DFT results

| Formula | System | Theory | Remark | QCC C_Q for In-115 [MHz] | Quadrupolar asymmetry |
|---|---|---|---|---|---|
| amorphous In-Ga-O with In:Ga = 1:1 | In atom (bonded to 6 O; 3.16 Å from the defect) at an O vacancy (charge +2; the missing O was bonded to 2 In and 1 Ga; nearest metals In at 1.9 Å, In at 2.3 Å, Ga at 2.6 Å, Ga at 3.1 Å and In at 3.2 Å) | r2SCAN | such values missed their lab check, which had only other elements; a learned potential made the glass | 232 | 0.76 |